isolated system of one neutral cadmium atom and one neutral gold atom, sign convention: + for a positive Au end, state: lowest found by scalar-relativistic r²SCAN -> electric dipole moment μ(r = 1.5 Å) -0.26 D, electric dipole moment μ(r = 1.6 Å) -0.39 D, electric dipole moment μ(r = 1.8 Å) -0.60 D, electric dipole moment μ(r = 2 Å) -0.83 D, electric dipole moment μ(r = 2.2 Å) -1.12 D, electric dipole moment μ(r = 2.4 Å) -1.45 D
amorphous oxide with a metal composition of In:Ga:Zn = 4:1:1, O atom (bonded to 3 In and 1 Zn; 3.86 Å from the defect) at interstitial H (charge -1; as H on metal; nearest metals In at 1.8 Å, In at 2.1 Å, Zn at 2.2 Å, Zn at 2.8 Å and Ga at 3.0 Å) by LAK on r²SCAN geometries (remark: such values missed their lab check; a learned potential made the glass; the structure isn't a minimum in HSE06; usually not the lowest form at this charge) -> ¹⁷O quadrupolar coupling constant C_Q -1.92 MHz
an isolated pair of neutral Al and Zr atoms, lowest electronic state found, the interaction energy over the bare nuclei's repulsion by scalar-relativistic r²SCAN (remark: not checked against measurements; r2SCAN's free Zr atom has a configuration that isn't the lowest in CCSD(T)) -> φ(r = 0.9 Å) 0.0187, φ(r = 1 Å) 0.0142, φ(r = 1.1 Å) 0.0104, φ(r = 1.2 Å) 0.00749, φ(r = 1.3 Å) 0.00532, φ(r = 1.4 Å) 0.00377
otherwise H-saturated Si(001)(2×1), reaction PH3(g) → PH2* + H* (dissociative adsorption; PH2 goes to the Si atom and H to the Ge atom) at the two atoms of one dimer (bare Si and bare Ge), 2.36 nm² simulation cell by transition-state theory on HSE06-D3(BJ)//r²SCAN+rVV10 (remark: r2SCAN+rVV10 missed its lab check on barriers) -> log10 of the rate in s⁻¹ per unoccupied site for gas-phase reactant at 1 Torr crossing the barrier at 800 °C 4.5, log10 of the rate in s⁻¹ per unoccupied site for gas-phase reactant at 1 Torr crossing the barrier at 1000 °C 4.2, log10[k(400 °C)/s⁻¹], starting from the adsorbed state 7.1, log10[k(600 °C)/s⁻¹], starting from the adsorbed state 8.3, log10[k(800 °C)/s⁻¹], starting from the adsorbed state 9.1, log10[k(1000 °C)/s⁻¹], starting from the adsorbed state 9.6
wurtzite GaN (P63mc), F on N's site next to a vacancy of Ga, charge +2, spin 3/2, about Cs symmetry by r²SCAN on HSE06 geometries (remark: a state with opposed spins is lower; the ground state is unsure) -> total net spin on fluorine atoms 0.01 electrons, total net spin on gallium atoms -0.04 electrons, total net spin on nitrogen atoms 3.03 electrons
Pca2₁ ZrO2 with 6.25% Ge on the cation sites, (111) film, -1% biaxial strain, Zr30Ge2O64 SQS cell, homogeneous polarization switching via Pbcm with O crossing the cation planes by DFT (r2SCAN) (remark: the same calculation in r2SCAN+rVV10 missed its lab check; real films switch at far lower fields) -> E_c,int from the path's maximum slope, forward direction 16.9 MV/cm, intrinsic switching field from the maximum slope of the energy path, backward 17.6 MV/cm
pristine anatase TiO2(101), ordered monolayer of the amine C18H39N (R-NH2 → RNH2*, R = octadecyl) by BEEF-vdW on rev-vdW-DF2 geometries (remark: this kind of calculation missed its lab check) -> most favourable monolayer density in terms of energy per molecule (of 2.58, 3.45 and 5.17) 2.58 molecules/nm²
phosphorus- and nitrogen-doped TiO2 of the α-PbO2 type (2 P in place of titanium and 2 N in place of oxygen in 8 formula units), lowest in energy of the arrangements tried, cell shape and volume relaxed by DFT (LDA) (remark: the same calculation in r2SCAN+rVV10 missed its lab check; the rutile cell is partly reconstructed; the α-PbO2-type cell is probably only metastable; these methods wrongly put other TiO2 phases below rutile; the α-PbO2-type cell's phonons weren't tested) -> energy with the rutile phase taken as zero 27.2 meV per formula unit